DFT results

Compound & Space group & Method & Calculated band gap [eV] & measured \\
\hline
zinc-blende CdSe & F-43m & SCAN & 0.95 & band gap = 1.7 eV (zincblende, 300 K) \\